DFT results

We ran B3PW91 on Si5Sn in #156 (biaxially strained by -1.5% in the (0001) plane) and found that its theoretical lowest direct bandgap is 1.647 eV.